Compound & Case & Functional & Remark & Hf Bader charge (ground state) [e] & Bader charge on core-ionised Hf, counting the hole's positive charge [e] \\
\hline
(-111)-oriented monoclinic HfO2 after surface hydroxylation (2.3 × 10¹⁴ terminal and 2.3 × 10¹⁴ bridging OH groups/cm²) & surface Hf atom (bonded to 7 O; 1.8 Å below the adsorbate-free surface's top heavy atom) beside intact adsorbed Hf(OMe)4, adsorption density 0.76 nm⁻² & r2SCAN on r2SCAN+rVV10 geometries & a bond of the surface opens & 2.66 & 2.82 \\